Simulation summary

According to DD-PBE0 on HSE06 geometries, a Ga_Al-Oᵢ pair in α-aluminum oxide [R-3c] (charge +1, spin 1/2, about C1 symmetry, nucleus: Ga with 5 O at 1.82 to 2.07 Å, part of the defect, 2.5 Å from the atom with the most spin) (remark: the isotropic part lacks core polarization) has an A_iso(⁶⁹Ga) of -9.84 MHz and an axial hyperfine coupling constant b of ⁶⁹Ga (with A∥ = a + 2b) of -0.73 MHz.

At the rev-vdW-DF2//r2SCAN+rVV10 level, the etch reaction PdCl2(s) + H(Me2amd)(g) → PdCl(Me2amd)(g) + HCl(g) (Me2amd = N,N'-dimethylacetamidinate) of periodic bulk crystal of PdCl₂ [Pnnm] (remark: only r2SCAN+rVV10 has a lab check's verdict) shows a ΔE_overall per atom removed of 2.01 eV.

According to rev-vdW-DF2, an adlayer of hfac on Ir(100) (1.86 nm² cell, hfac: hexafluoroacetylacetonate) (remark: not checked against measurements; a forced packing, past saturation) has an average formation energy per adsorbate at a coverage of 3.2 nm⁻², relative to gas-phase H₂O, CH₄, HF and H₂ of 8.97 eV and an average formation energy per adsorbate at a coverage of 3.8 nm⁻², relative to gas-phase H₂O, CH₄, HF and H₂ of 9.60 eV.

According to DFT (PBEsol), BaZrO₃ in the perovskite structure with 1 Y and 1 F substituting for Zr and O, respectively, per 8 f.u. (lowest arrangement found, stress-free, space group Cm, pseudocubic axes a ≤ b ≤ c) (remark: not checked against measurements; includes local shifts around the defects) has a mean polar off-centring of zirconium along the a axis of 0.014 Å, a b component of the average Zr polar displacement of 0.001 Å and a c component of the average Zr polar displacement of 0.001 Å.

At the optB88-vdW//rev-vdW-DF2 level, CH₃CH₂OH* → CH₃CH₂O* + H* on Rh(111) with 2.5 nm⁻² of preadsorbed N,N'-dimethylacetamidinate (1.57 nm² cell, Me-amd: N,N'-dimethylacetamidinate) (remark: not checked against measurements) shows a reaction energy at infinite separation of the adsorbed species of -0.04 eV.

According to HSE06 on r2SCAN+rVV10 geometries, Y-doped wurtzite AlN with Y on 33.3% of cation sites ((0001) film at -3% biaxial strain, one quasi-random Al32Y16N48 cell, uniform polarization reversal through the layered hexagonal structure) (remark: not checked against measurements) has a switching barrier Eb of 463.8 meV per formula unit.

At the PBE0-D3(BJ)/SMD//B3LYP-D4 with no outer waters and a literature proton hydration energy level, the aqueous equilibrium [Cr(H3SiO4)(H2O)5]²⁺ ⇌ [Cr(H3SiO4)(OH)(H2O)4]⁺ + H⁺ (ligand, in any protonation state: silicate) (remark: the same calculation in ωB97M-V/SMD missed its lab check; the method's mean absolute error on like measurements is 4.1 log units) shows a dissociation constant (pKa, 25 °C) of 0.7.

At the RPBE level, an interfacial O vacancy in Al-doped HfO₂/SiO₂ on Si(001) (2.3 Å into the amorphous SiO2 from interface 2, the first interface of SiO2 with HfO2, total charge 0, reaction: Si-Si + H2 → Si-H + H-Si) (remark: one path at one site in one model; not checked against measurements) shows a forward reaction barrier of 1.84 eV, a barrier height for the reverse reaction of 2.43 eV and an energy of reaction (final minus initial state) of -0.59 eV.

According to LAK on r2SCAN geometries, rutile GeO2 (P42/mnm) with W on 2.08% of the Ge sites (7.5×10²⁰ cm⁻³) (periodic array of neutral dopants, at the undoped r2SCAN lattice, site symmetry mmm, no spin-orbit coupling) (remark: not checked against measurements; another form is close in energy, and other methods may prefer it) has an electron–dopant scattering potential (rms matrix element × cell volume) for states 0.62 Å⁻¹ apart and 1.07 eV from the band edge of 30 eV Å³.

At the DFT (r2SCAN) level, Mn_Ta in Ta₂AlC [P6₃/mmc] shows a μ(Mn) of 3.30 μ_B, a relaxation volume ΔV_rel of -2.3 Å3 and a closest Mn-C contact of 2.14 Å.

According to r2SCAN on r2SCAN+rVV10 geometries, an N atom (bonded to 3 H, and to Ti of the surface) of intact adsorbed NH3 on bare (101) surface of anatase TiO₂ (coverage 0.86 per nm²) has a net Bader charge of the nitrogen atom in the ground state of -1.26 e, a final-state Bader charge of N, including the core-hole charge of -1.36 e and an increase in the adsorbate's Bader electron population with the core hole (an overestimate of the charge transfer) of 0.16.

At the PBE0-D3(BJ)/SMD//B3LYP-D4 level, the aqueous cleavage of the W-O bond of WO2(OH)-OWO2OH (a cluster model of WO3) by water (2 further explicit waters, in pure water, hydrolysis) (remark: this method missed its lab check; in ωB97M-V/SMD it lies below a neighboring minimum, so is no barrier from that side; includes the metal's uptake of water; the metal may hold too few waters; forms with a further bridge, which can be much lower, were left out) shows a Gibbs free energy of activation for W–O bond cleavage at 25 °C relative to the separated reactants of 1.0 kJ/mol.

At the LAK on r2SCAN geometries level, an O atom (neighbours Ga at 1.83 Å (which has 5 O), Ga at 2.00 Å (5 O), In at 2.08 Å (6 O); 2.41 Å from the defect) at interstitial H (charge -1; as H on metal; nearest metals Ga at 1.5 Å, Ga at 2.7 Å, Ga at 2.8 Å, Ga at 2.9 Å and Ga at 3.1 Å) in amorphous InGaO_x (In/Ga = 1/5) (remark: such values missed their lab check; a learned potential made the glass; usually not the lowest form at this charge) shows a ¹⁷O quadrupolar coupling constant C_Q of 5.96 MHz and an asymmetry ηQ of the quadrupole coupling tensor of 0.27.

At the rev-vdW-DF2 level, the splitting of adsorbed Si₃H₈ into adsorbed SiH₃SiH₂SiH₂ and one hydrogen adatom on Si-terminated TaSi₂(10-12) with silicon predeposited at an areal density of 11.8 atoms/nm² (1.53 nm² cell) (remark: this method missed its lab check on clean surfaces' barriers) shows a forward activation barrier from the adsorbed reactant of 0.51 eV, an activation barrier for the back reaction starting from separately adsorbed products of 1.67 eV and a transition-state energy relative to the gas-phase reactant of -0.15 eV.

At the DFT (PBEsol) level, V diffusing along the (10-12)[1-210] STGB of hcp Ru (remark: the same calculation in r2SCAN missed its lab check) shows a substitutional V energy relative to the most stable V site there of 0.00 eV, an energy of substitutional V paired with an Ru-site vacancy, relative to the lowest-energy V state there of 1.69 eV and a relative energy of the V interstitial or interstitialcy, referenced to the most stable V state there of 3.67 eV.

According to optB88-vdW//rev-vdW-DF2, SiH₂I₂* dissociation to SiHI₂* and H* on the Co/Si-terminated CoSi(100) surface at a preadsorbed Cl coverage of 8.5 nm⁻² (1.17 nm² cell) (remark: not checked against measurements; the surface itself rearranges; it may split as it lands; the layer rearranges into a higher form than its reference, and a lower one may exist) has a reaction energy at infinite separation of the adsorbed species of 1.63 eV.

At the LAK on r2SCAN geometries level, an O atom (bonded to 3 Ga at 1.83 to 1.93 Å) in amorphous Ga₂O₃ (defect-free, quenched sample 7) (remark: such values missed their lab check; a learned potential made the glass) shows a ¹⁷O quadrupolar coupling constant C_Q of 5.18 MHz.

At the rev-vdW-DF2 level, the surface reaction Al(CH₃)₂Cl_ad → Al(CH₃)₂_ad + Cl_ad on Al-terminated RuAl(100) in the presence of 16.7 coadsorbed O per nm² (1.07 nm² cell) (remark: the layer has a lower arrangement that the search missed; the surface itself rearranges; counts from the reactant's rearranged layer) shows an Al–Cl distance in the transition state, breaking bond of 3.10 Å, an imaginary frequency of the transition state (magnitude, rigid slab) of 91 cm^-1, a net adsorbate charge at the transition state from Bader analysis of 0.07 e and a ΔZPE‡ (forward) of -0.01 eV.

At the PBEsol ΔSCF on r2SCAN+rVV10 geometries level, a C atom (in C6H16NSi; bonded to 3 H and C; C-C 1.54 Å; one of 3 alike) of reacted SiH3(NiPr2) (split into C6H16NSi (on Ga and N) and H (on Ga)) on clean GaN(10-10) (coverage 1.01 per nm²) (remark: its lab check passed, but had no case like this; other products may be lower) shows a C 1s binding energy (referenced to the vacuum level of the adsorbate-free surface, calibrated to one measured line) of 290.48 eV.

At the DD-RSH-CAM level, Ir_Y in YAG (yttrium aluminum garnet) [Ia-3d] shows an E_ZPL (electron capture, initial charge +1) of 4.40 eV, an E_rel (e⁻ capture at q = +1) of 1.80 eV, an average phonon energy ⟨ħω⟩ for electron trapping at a defect of charge +1 of 73 meV, a classical electron capture barrier ΔEb (initial charge +1) of 0.94 eV, a PL peak position for radiative electron capture by the +1 charge state of 2.60 eV and a luminescence band width at room temperature for capture of an electron by the defect with charge +1 of 0.91 eV.

At the optB88-vdW//rev-vdW-DF2 level, SiH₃SiH₂SiH₂ adsorbed on Ru/Si-terminated CsCl-type RuSi(110) precovered with 14.4 Si per nm² (0.97 nm² cell) (remark: the same calculation in rev-vdW-DF2 missed its lab check on clean surfaces; the surface itself rearranges) shows a formation energy (reference species: SiH₄(g), H₂(g)) of -0.72 eV.

At the rev-vdW-DF2 level, the reaction Co(iPr-dad)2(g) + 4 SiH3Cl(g) → CoSi2(s) + 2 CH3CCH(g) + 2 SiCl2(g) + 3 C2H4(g) + 4 HCN(g) + 10 H2(g) (iPr-dad: 1,4-diisopropyl-1,4-diazabutadiene) (remark: this method missed its lab check, putting depositions too far uphill) shows an electronic energy of reaction of 14.38 eV, a reaction free energy at 200 °C with each gas at 1 bar of 1.39 eV, a reaction free energy at 300 °C with each gas at 1 bar of -0.91 eV and a reaction free energy at 400 °C with each gas at 1 bar of -3.23 eV.

According to r2SCAN+rVV10, TiO₂-terminated tetragonal SrTiO₃(001), initially bare, with 2.5 O per nm² each replaced by 2 F (1.21 nm² cell) has a valence-band maximum (VBM) of the upper half-slab on the absolute vacuum scale of -7.39 eV and a local LUMO energy in the slab's upper half (vacuum level as zero) of -4.97 eV.

At the ωB97M-V//r2SCAN+rVV10 level, EtOH adsorbed on Ge(111), with one Cl on each top Ge atom (coverage 0.80 per nm², intact) (remark: not checked against measurements) shows a binding energy to the surface (negative if bound) of -0.24 eV.

According to DFT (r2SCAN), Ca on Hf's site next to N on O's site in monoclinic HfO2 [P21/c] (in its lowest form at each charge) (remark: the supercell may bias an open shell's anisotropy; not checked against measurements) has a lowest diagonal component of the elastic dipole tensor in its principal axes, for charge state +1 and a Fermi level at the valence band edge (positive if it swells the crystal) of 9.2 eV, a median eigenvalue of Pij for q = +1 and EF = Ev (positive = lattice expansion) of 14.4 eV and a P_max(q = +1, EF = E_VBM), largest eigenvalue of the elastic dipole tensor (positive = expansion) of 18.1 eV.

At the RPBE//rev-vdW-DF2 level, the CoCl₂/CoAl(110) adsorption system (Al/Co-terminated, 3.3 CH₃CH(CH₂)CH₃/nm² preadsorbed) (0.91 nm² cell) (remark: the same calculation in rev-vdW-DF2 missed its lab check on clean surfaces) shows a ΔE_ads (negative for stable adsorption) of -1.48 eV.

At the RPBE level, diffusion of the pair of substitutional Si and a vacancy on Al sites along the Σ5 (310)[001] symmetric tilt grain boundary in CsCl-type IrAl (remark: not checked against measurements) shows a segregation energy referenced to the identical defect in bulk IrAl (negative values favor segregation) of -0.26 eV.

At the r2SCAN on HSE06 geometries level, Hg_Si in zinc blende SiGe (an ordered alloy, charge -1, spin 1/2, about Cs symmetry, nucleus: Hg with 4 Ge at 2.50 to 2.63 Å, part of the defect, 2.63 Å from the atom with the most spin) (remark: sensitive to the k-mesh; the isotropic part lacks core polarization) shows an A_iso(¹⁹⁹Hg) of -372 MHz and an anisotropic ¹⁹⁹Hg hyperfine constant b (A∥ = a + 2b) of 126 MHz.

At the HSE06 on r2SCAN geometries level, a Zn atom (bonded to 4 O; 3.19 Å from the defect) at an O vacancy holding one H (charge +1; as H on metal; the missing O was bonded to 1 In and 3 Zn; nearest metals Zn at 2.0 Å, Zn at 2.2 Å, In at 2.6 Å, Zn at 2.7 Å and Zn at 3.2 Å) in amorphous InZnO_x (In/Zn = 1/5) (remark: such values missed their lab check; a learned potential made the glass) shows a QCC C_Q for Zn-67 of 34.3 MHz.

According to PBEsol on rescaled r2SCAN geometries, an extra H atom in amorphous TaC (in one cell, at the most stable site, with nearby atoms Ta 2.04, Ta 2.08, Ta 2.22, Ta 2.48 Å away, without zero-point energy) (remark: not checked against measurements; the glass itself settled at a site, which makes this unsure; a learned potential made the glass) has a dissolution energy per atom from gaseous H₂ at the most stable site of -0.59 eV.

At the r2SCAN+rVV10 level, the band of the scissor of NH2 bonded to Si (mixed with the scissor of NH2 bonded to Hf and Si; one mode per cell) at the reacting site after the step N-H* + N-HfCl3* → (N)2HfCl2* + HCl (earlier: HfCl4 binds at N-H and loses Cl as HCl) on β-Si3N4(0001) with 6.0 NH2 and 6.0 NH per nm² (1.5 nm² cell) (remark: such values missed their lab check in r2SCAN+rVV10; the product may have lower forms) shows a harmonic frequency ω of 1552 cm^-1.

At the DFT (r2SCAN) level, an O atom (bonded to 4 In; 3.11 Å from the defect) at an O vacancy with one H 2.1 Å away (charge -1; as H on metal; the missing O was bonded to 3 In; the metals nearest to the vacant site are In at 1.6 Å, In at 1.8 Å, In at 2.1 Å, In at 3.6 Å and In at 3.8 Å) in amorphous In₂O₃ (remark: such values missed their lab check; a learned potential made the glass; it may ionize in a larger cell; metals trap two of the electrons, and in HSE06 such forms are almost never as stable as charge +1) shows a ¹⁷O quadrupolar coupling constant C_Q of 2.38 MHz and an asymmetry ηQ of the quadrupole coupling tensor of 0.82.